{"compound": "amorphous HfO2 with 6.7 F per nm²", "system": "reaction HfCp(NMe2)3 → Hf(C5H5)(NMe2)2* + NMe2* (HfCp(NMe2)3 = (cyclopentadienyl)tris(dimethylamido)hafnium), 1.19 nm² cell", "method": "optB88-vdW//r2SCAN+rVV10", "remark": "not checked against measurements; one patch of a glass that a learned potential made; the slab has a lower form", "annealed-surface reaction energy, separated reactants to adsorbed products [eV]": -2.41}